Simulation summary

The (100) surface of CsRbSb2S4 in C2 (19.7 Å film) was studied in HSE06 hybrid DFT, where its specific surface energy equals 0.2 J/m2.